tetragonal Rb5LiO2Te (space group P4/mmm, tetragonal), Li-site Mg, at the allowed chemical potentials that minimize its formation energy; r²SCAN+rVV10 with HSE06 band edges; formation energy with Fermi level at valence band top (charge +1): 0.20 eV; formation energy with Fermi level at valence band top (charge 0): 1.39 eV; formation energy with Fermi level at valence band top (charge -1): 4.16 eV
C4H8Cl2NpO3 (space group C2/c), (11-1) surface, ending in Cl (out of HCl) over H, H (out of HCl) and H, from the bulk band edges; r²SCAN+rVV10; ionization energy: 7.37 eV
CuNdS$_2$ (space group P2$_1$/c, monoclinic), neodymium-site terbium (TbNd), in the growth that favours it most; r²SCAN with HSE06 band edges; formation energy with Fermi level at valence band top (charge +2): 1.01 eV; formation energy with Fermi level at valence band top (charge 0): 0.06 eV
HgAg$_2$GeTe$_2$Se$_2$ (space group C2, monoclinic), (110) surface plane, outermost layer a half layer of Hg, subsurface Te, from the bulk band edges; HSE; electron affinity: 4.83 eV
CuCr2O4 (space group I41/amd), (001) surface, ending in Cr2O4 over Cu, from the bulk band edges; r²SCAN; electron affinity: 5.03 eV
Cu2PuBr8 (space group C2/m); r²SCAN+rVV10; exfoliation energy: 10.6 meV/Å²; exfoliation energy: 64 meV/atom; layer ionisation energy: 6.58 eV
Ti$_2$HfSe$_6$ (space group P$\bar{3}$1m, trigonal); HSE; theoretical layer band gap: 0.50 eV
V$_2$CaO$_4$ (space group P2$_1$/c, monoclinic), (001) surface plane, outermost layer Ca, subsurface O; r²SCAN+U; filled surface states above valence top: 0.32 eV; empty surface states below conduction bottom: 0.20 eV; tensile surface stress averaged over directions: -1.0 N/m
brannerite-type CdV2O6 (space group C2/m), V vacancy; r²SCAN with HSE06 band edges; unpaired electrons (charge +1): 0.00; unpaired electrons (charge 0): 1; unpaired electrons (charge -1): 2; unpaired electrons (charge -2): 1; unpaired electrons (charge -3): 0.00; unpaired electrons (charge -5): 0.00
HgAg$_2$GeS$_4$ (space group Pc, monoclinic), vacancy on the silver sublattice (VAg), site 2a at 0.23 0.32 0.75; r²SCAN with HSE06 band edges (remark: further charges may be stable); transition level above valence band (+1/-1): 0.12 eV; transition level below conduction band (+1/-1): 1.42 eV
HgCu$_2$SiSe$_2$S$_2$ (space group Fmm2, orthorhombic), silicon-site phosphorus (PSi), in the growth that favours it most; r²SCAN with HSE06 band edges; formation energy with Fermi level at valence band top (charge +1): 0.58 eV; formation energy with Fermi level at valence band top (charge 0): 1.88 eV; formation energy with Fermi level at valence band top (charge -1): 3.29 eV
NiCuO$_2$ (space group C2/m, monoclinic), (110) surface plane, outermost layer O, subsurface CuNi; r²SCAN+U; filled surface states above valence top: 0.28 eV; empty surface states below conduction bottom: 0.31 eV; tensile surface stress averaged over directions: 0.9 N/m